Calculated properties

| crystal | space group | case | functional | remark | result |
|---|---|---|---|---|---|
| trimolybdenum silicide | Pm-3n, cubic | Co dissolved, Δμi ≤ 0 and vacancy E_f ≥ 0 as the only bounds on the rich limits, no limits from other compounds | optB86b-vdW on r2SCAN geometries | not checked against measurements | equilibrium interstitial diffusion activation energy Q in the Mo-rich limit, measured from its lowest-energy site 4.82 eV; equilibrium interstitial diffusion activation energy Q in the Si-rich limit, measured from its lowest-energy site 4.34 eV |
| precursor complex in the gas-phase ligand metathesis of TiH2F2 with BH3 giving TiH3F and BH2F | - | spin multiplicity 1 | r2SCAN-D4//ωB97X-D3(BJ) | not checked against measurements | ΔH_298 with respect to the isolated reactants -225.9 kJ/mol |
| adsorbate-free Ta (110) facet | - | C atom (bonded to 3 H and Si; one of 5 alike) of intact adsorbed SiMe3(NHSiMe3), areal coverage of 0.81 per square nanometer | PBEsol ΔSCF on r2SCAN+rVV10 geometries | its lab check passed, but had no case like this; the hole is probably overscreened in this small cell; a charge-transfer final state, so the main line may lie higher | EB(C 1s) (EF = 0, calibrated to one experimental line) 285.13 eV |
| shorted Hf0.5Zr0.5O2-based FeCAP (Pca21 phase, (111) orientation) with Pt(111) electrodes | - | 6 cation planes thick, ordered alloy, fcc Pt strained to fit the film, abrupt single-domain model, polarization counted from cubic fluorite, with 1 O added for each outermost cation at its top interface, polarized toward the top interface | r2SCAN+rVV10 | not checked against measurements; an electrode reconstructed; an electrode reconstructed in the reference capacitor | Φn(top interface) − Φn(stoichiometric top interface) 0.95 eV |
| the reaction MoHCp2* → MoCp2* + H* on Si-terminated hexagonal MoSi2(10-11) | - | - | optB88-vdW//rev-vdW-DF2 | the same calculation in rev-vdW-DF2 missed its lab check; the surface itself rearranges | Ea from the adsorbed reactant 0.33 eV |
| the aqueous oxidation of the Ge-Ge bond of Ge(GeH3)2(OH)-GeH3 (a cluster model of germanium) by H2O2 | - | 3 further explicit waters, etchant at 1 mol/L, one-step oxidation | PBE0-D3(BJ)/SMD//B3LYP-D4 | this method missed its lab check | free-energy barrier relative to infinitely separated reactants, 2 Ge-O bonds form, Ge-Ge breaks, O-O breaks, 25 °C 143.2 kJ/mol |
| ZnO (P63mc) at a doping level of 2.6×10²¹ cm⁻³ (6.25% substitution of Zn by Ta) | - | dopants neutral and periodically arranged, cell fixed at undoped r2SCAN, Wyckoff site symmetry 1, no SOC | LAK on r2SCAN geometries | not checked against measurements; the host is distorted throughout the cell; another form is close in energy, and other methods may prefer it; its carriers are neither clearly free nor bound | mean position above Ev of the Ta d level in the conduction band 4.55 eV; Ta d-band minimum in the conduction band (relative to EV) 3.58 eV; upper edge of the tantalum d resonance in the conduction band with respect to the valence-band maximum 5.52 eV; Ta d-level filling in the conduction band 0.0 %; projection of the conduction-band Ta d level onto the Ta atom 51 % |
| elementary step CH3OH* → CH3* + OH* over Mo(110) at a PhEt precoverage of 1.7 per nm² | - | 1.75 nm² cell, PhEt: ethylbenzene | harmonic transition-state theory on optB88-vdW//rev-vdW-DF2 | the same calculation in rev-vdW-DF2 missed its lab check on clean surfaces' barriers; the search may have missed a lower arrangement of the layer | log10 of the forward rate constant in s⁻¹ at 200 °C 4.3; log10 of the forward rate constant in s⁻¹ at 300 °C 5.9; log10 of the forward rate constant in s⁻¹ at 400 °C 7.1; 300 °C reverse rate constant per site at unit coverages, log10(k/s⁻¹) -10.8; base-10 logarithm of the reaction probability per incident gas molecule at 300 °C, if not blocked by the layer -4.7 |
| single Y atom on freestanding monolayer 1H-MoSe2 with one Mo and its six coordinating Se atoms removed | - | - | r2SCAN+rVV10 | this method missed its lab check; the empty opening is metastable | binding strength at the deepest site, measured from the isolated atom (positive if bound) 7.92 eV; transition-state energy for penetration relative to the free atom -7.75 eV; energy relative to bulk Y at its deepest site -3.58 eV; transition-state energy for passing through the sheet, relative to bulk Y -3.42 eV; energy at the most stable site relative to an adatom on the pristine sheet -5.76 eV; transition-state energy of through-layer migration, adatom on the pristine layer as reference -5.60 eV |
| β-Si3N4(0001) with 6.0 NH2 and 6.0 NH per nm² | - | band of the wag of NH2 bonded to Hf and Si (the 2nd highest in wavenumber of 3 such; one mode per cell) at the reacting site after the step N-H* + HfCl4 → N-HfCl3* + HCl, 1.5 nm² cell | rev-vdW-DF2 | such values missed their lab check in r2SCAN+rVV10; the product may have lower forms | harmonic frequency ω 889 cm^-1 |
| H/Ge(100)-(2×1) with H-Ge-Ge-H dimers | - | etch step (*Ge)2(*GeH)Ge(OH) + H2O(g) + NH3(g) → (*Ge)2Ge(OH)2 + *GeH2 + NH3(g) (H2O breaking the Ge-Ge dimer bond, with NH3 as the proton's relay), computational cell spanning 1.28 nm² in the surface plane | RPBE//r2SCAN+rVV10 | r2SCAN+rVV10 missed its lab check on barriers; a higher saddle may lie on the way; other bonds change too; the saddle covers only part of the step | activation energy from the adsorbed state 1.08 eV; energy of the transition state with respect to the infinitely separated reactants 0.81 eV; Ea,rev (from adsorbed products) 0.68 eV |
| cubic gallium(III) phosphide | - | v_Ga-O_P associate, q = 0, S = 1, approx. C3v | DD-PBE0 on HSE06 geometries | such values missed their lab check; not corrected for spin contamination | DSS 764 MHz; magnitude of the zero-field splitting parameter E (spin-spin contribution only) 0.00 MHz |
| 4L GaS (AbbA/CaaC/AbbA/BccB) | - | stacking sequence read from the bottom up, capital letters denote anions | HSE06 on r2SCAN+rVV10 geometries | not checked against measurements | energy of the valence band top at the Gamma point measured from the vacuum level above -6.273 eV; share of the VBM partial charge density in layer 1 from the bottom 13 %; share of the VBM partial charge density in layer 2 from the bottom 37 %; share of the VBM partial charge density in layer 3 from the bottom 37 %; share of the VBM partial charge density in layer 4 from the bottom 13 %; M-valley conduction band edge Ec relative to the vacuum level on the upper side -3.717 eV |
| Te-substituted Si3Ge (P-4m2, 3.12% of Ge atoms replaced, dopant density 3.8×10²⁰ cm⁻³) | - | ordered alloy phase, periodic dopants in the neutral charge state, undoped r2SCAN lattice vectors, spin-orbit effects omitted | DFT-r2SCAN | not checked against measurements | shift of the lowest split CBM level upon doping -0.244 eV; spectral weight (split conduction band edge, lowest level) 72 %; ΔEC on doping, 2nd-lowest sublevel of the split edge 0.208 eV; spectral weight of the second-lowest CBM-derived level 21 % |
| aqueous equilibrium [MoO2(HPO4)(OH)(H2O)2]⁻ ⇌ [MoO3(HPO4)]²⁻ + 2 H2O + H⁺ | - | ligand, in any protonation state: phosphate | PBE0-D3(BJ)/SMD//B3LYP-D4 with no outer waters and a literature proton hydration energy | the same calculation in ωB97M-V/SMD missed its lab check; the method's mean absolute error on like measurements is 4.1 log units | acidity constant pK_a at 25 °C 2.0 |
| Si0.5Ge0.5(100)(2×1)-H with all dimer atoms singly H-terminated | - | reaction Si-H* + Ti(NMe2)4 → Si-Ti(NMe2)3* + HNMe2 (ligand exchange on a hydrogen-ended surface), cell cross-section 1.22 nm² parallel to the surface | rev-vdW-DF2//r2SCAN+rVV10 | not checked against measurements; a lower path may exist; one random arrangement of the alloy; the saddle covers only part of the step | activation energy from the adsorbed state 0.53 eV; ETS − E(separated reactants) -0.05 eV; Ea,rev (from adsorbed products) 0.13 eV; ΔE‡_overall, largest rise from any state to a subsequent one, desorption step included 0.53 eV |